Simulation summary

Compound  Case  Method  ZPE correction to the reactant adsorption energy [eV]  Zero-point term in the energy of reaction, referenced to the separated reactants [eV]
α-cristobalite SiO2(101) at a single-silanol coverage of 4.9 groups/nm²  etch step (*CH2)(*O)2SiF + H(g) → (*CH2)(*O)SiHF + *O• (H• breaking the Si-O back bond, from the Si side; CH2 in place of one of the site's O neighbours), 1.63 nm² surface cell  r2SCAN+rVV10  0.04  0.17